DFT results

Calculations on a thin film exposing the (100) face of WRh2Co (t_film ≈ 8 Å, surface ∥ parent {0001}_hex) with LDA yield a total magnetic moment per atom of 0.2 μB/atom.
With r2SCAN, we obtain for cadmium replacing silver (Cd_Ag) in Mg4Pt2Ag in R-3m, no. 166 (1 of 4 replaced) a DOS near E_F (about ±0.4 eV) of 0.329 states/eV per atom.
With r2SCAN, we obtain for a thin film exposing the (001) face of RhPtPd4 (thickness: approx. 13 Å, indexing: ordered cell, substitution: Ni for outermost Pd) a DOS near E_F (about ±0.2 eV) of 1.049 states/eV per atom, a spin polarization near the Fermi level of -60.30 % and a largest atomic spin magnetic moment of 1.447 Bohr magnetons.
With LDA, we obtain for phosphorus replacing sulfur (P_S) (site 1 of 2) in ordered AgGaS1.5Te0.5 in C2, no. 5 (1 of 12 replaced) a theoretical largest gap near E_F of 0.620 eV and a theoretical occupied-unoccupied gap of 0.000 eV.
Calculations on Zr2TiGa2 in P4/mbm with HSE06 (remark: doubtful: it includes the strain energy of another functional's geometry) yield a formation energy from the elements of -0.6 eV per atom.
With r2SCAN+rVV10, we obtain for a VNiGe(0 1 0) slab in P21/m, no. 11 (film 4.0 angstroms in thickness) a DOS near E_F (about ±0.2 eV) of 0.765 states/eV per atom.
With MACE-MPA-0 (machine-learned potential), we obtain for Sb substituting for Ta (site 1 of 2) in Ta3PbS6 in P63/mcm (1 in 12) a substitution energy E_sub of 4.5 eV.
Calculations on Cs2BaHg2S4 in C2/m, no. 12 with PBEsol yield a formation energy from the elements of -1.0 eV per atom.
With rev-vdW-DF2, we obtain for a 2D slab of Zn2In2S5 in R3m, no. 160 (thickness of 2 layers) a mean nearest-neighbour distance of 2.404 Å, a thickness between the outermost atoms of 28.13 Å and an average interlayer distance d of 15.40 Å.
With r2SCAN+D3(BJ)-ATM, we obtain for silver replacing zinc (Ag_Zn) in ZnMoO4 in P2/c, no. 13 (1 of 4 replaced) a substitution energy E_sub of 3.7 eV.
With MACE-MPA-0 (machine-learned potential), we obtain for the (11-20) surface of 6R-CaSi2 in R-3m (5.8 Å film) a surface energy per unit area of 0.8 J/m2.
With HSE06, we obtain for cadmium replacing gallium (Cd_Ga) (site 2 of 7) in ordered Ga0.875Al0.125P0.5As0.5 in R3m, no. 160 (x_Cd = 14.3%) (remark: doubtful: the moment doesn't fit the electron count, so bands are partly filled on this k-mesh) a theoretical largest gap near E_F of 0.372 eV, a theoretical occupied-unoccupied gap of 0.000 eV, a total spin magnetic moment of the cell of 0.555 Bohr magnetons and a largest atomic spin magnetic moment of 0.276 Bohr magnetons.